Computed values

tetragonal PaAsSe (P4/nmm, No. 129) by WC → density of states within about 0.2 eV of the Fermi level 1.558 states/eV per atom, largest spin moment on one atom 0.272 μB
AcLaTl2Te3Se (C2/m), Cm order with 42% unlike pairs by DFT-PBEsol → volume 36.0 Å³ per atom
tetragonal FeC4N6 (P4_2/mnm, No. 136) by DFT (LDA) → hole mass (harmonic mean over directions) 1.221 m_e
1T-hafnium(IV) telluride (P-3m1, No. 164) by optB88-vdW → lowest optical phonon at the zone centre (negative if imaginary) 93.77 cm⁻¹
tetragonal AgCdSbS4 (I-4, No. 82), lattice parameters set to AgCdPS4 values by DFT-PBEsol (remark: doubtful) → hole mass (harmonic mean over directions) 0.973 m_e
rhombohedral CdZn3Se2Te2 (R3m, No. 160) by DFT-r2SCAN → hole mass (harmonic mean over directions) 0.258 m_e
rhombohedral Sc2CF2 (R-3m, No. 166), applied [11-20]–[0001] shear of +0.75% by rev-vdW-DF2 (remark: doubtful) → hole mass (harmonic mean over directions) 1.069 m_e
hexagonal HfCo3B2 (P6/mmm, No. 191), lattice parameters set to VCo3B2 values by DFT-PBEsol → density of states within about 0.2 eV of the Fermi level 0.470 states/eV per atom, largest spin moment on one atom 0.000 μB
SnGe3Te4 (R-3m) by MACE-MPA-0 (machine-learned potential) → volume 28.4 Å³ per atom
tetragonal Au4CuSn4 (I-42m, No. 121) by DFT-PBEsol → density 11.41 g/cm³, mean distance to the nearest neighbour 2.592 Å, lattice constant a 5.796 Å, lattice constant c 11.49 Å, mean distance from the Sn site to its 7 nearest neighbours 2.856 Å
rhombohedral Sc4PtCdAlGa (R3m, No. 160) by MACE-MPA-0 (machine-learned potential) → volume 19.7 Å³ per atom
monoclinic In2Ga2P3As (Pm, No. 6), +1.5% biaxial strain parallel to (001) by optB88-vdW → volume 25.4 Å³ per atom
monoclinic Hf6CN5 (C2/m, No. 12) by DFT-r2SCAN → density of states within about 0.4 eV of the Fermi level 0.256 states/eV per atom
cubic Sc3InO (Pm-3m, No. 221) by DFT-PBEsol → volume 17.0 Å³ per atom
Cs2NaScCl6 double perovskite (Fm-3m) by DFT-PBEsol (remark: doubtful: the result may have an error that comes from the set-up or the analysis) → mean electron mass 2.71 electron masses
tetragonal Eu2Rh2Al8SiGe3 (I4mm, No. 107), at a pressure of 16 GPa by SOGGA → density of states within about 0.4 eV of the Fermi level 0.539 states/eV per atom, largest spin moment on one atom 6.479 μB
rhombohedral Sc4PdAu2Ga (R-3m, No. 166) by DFT (LDA) → density of states within about 0.2 eV of the Fermi level 0.748 states/eV per atom
rhombohedral MnTiH6 (R-3m, No. 166) by DFT-PBEsol → volume 5.8 Å³ per atom
monoclinic SrGeSb2O8 (C2/m, No. 12) by SOGGA11 → mean electron mass 0.53 electron masses
tetragonal CoPtAg2Al4 (P4mm, No. 99) by DFT-HSE06 → net moment 0.13 μB per atom
cubic BaS (barium monosulfide) (Pm-3m, No. 221) by DFT-PBEsol → hole mass (harmonic mean over directions) 0.426 m_e
orthorhombic RuPtNi4Si6 (Pmm2, No. 25) by DFT-HSE06 (remark: doubtful: it includes the strain energy of another functional's geometry) → energy of formation -0.56 eV per atom
orthorhombic TaNi3, -2% strain applied along the [100] axis by mBEEF → theoretical band gap 0.00 eV
monoclinic RuO2 (ruthenia) (C2/m, No. 12), +1% biaxial strain parallel to (001) by DFT-r2SCAN → longest distance from O to its first shell of neighbours 2.004 Å, strain normal to the (001) plane -1.574 %